Computed values

r2SCAN predicts that the Hf-Ni compound Hf₂Ni (#140) has an elastic shear modulus of 24 GPa and a Young's modulus of 67 GPa.